Calculated properties

## Ir(111), with a quarter layer of O in fcc hollows (2×2), N atom (bonded to H and 2 C, and to Ir of the surface) of intact adsorbed HNEtMe, coverage 0.98 per nm²
r2SCAN+rVV10 results
bond length N-H: 1.02 Å
shortest bond length N-C: 1.48 Å
longest bond length N-C: 1.50 Å
bond length N-Ir (to the surface): 2.20 Å
height above the adsorbate-free surface's top heavy atom: 1.1 Å

## NH$_{2}$/H-terminated AlN(10-10) (one NH$_{2}$ on each top-layer Al, one H on each top-layer N), surface N atom (bonded to 2 H and Al, and to Al of the adsorbate; donating 2 H bonds to N; 0.1 Å above the adsorbate-free surface's top heavy atom) beside intact adsorbed AlMe3, adsorption density 1.08 nm⁻²
r2SCAN+rVV10 results
bond length N-H: 1.02 Å
bond length N-Al: 1.90 Å
bond length N-Al (to the adsorbate): 2.03 Å
shortest hydrogen-bond length from H to its acceptor (donated to N): 2.32 Å

## (111)-oriented TiN with one NH on every N site of the next growth layer, surface N atom (bonded to 2 H and 3 Ti; donating 2 H bonds to O; 0.1 Å above the adsorbate-free surface's top heavy atom) beside reacted MeSO3H (split into CH3O3S (with no bond to the surface) and H (on N)), adsorption density 1.08 nm⁻²
r2SCAN+rVV10 results
remark: an idealized termination; other products may be lower
bond length N-H: 1.03 Å
shortest bond length N-Ti: 2.09 Å
longest bond length N-Ti: 2.20 Å
shortest hydrogen-bond length from H to its acceptor (donated to O): 1.95 Å

## H-covered Ru(0001) (θ = 1 ML, fcc sites), N atom (in C16H41HfN4, which has no bond to the surface; bonded to H, 2 C and Hf) of reacted Hf(NEt2)4 (turned into C16H41HfN4 (with H from the slab, with no bond to the surface)), adsorption density 0.63 nm⁻²
r2SCAN+rVV10 results
remark: other products may be lower
bond length N-H: 1.03 Å
shortest bond length N-C: 1.49 Å
longest bond length N-C: 1.50 Å
bond length N-Hf: 2.31 Å
height above the adsorbate-free surface's top heavy atom: 3.8 Å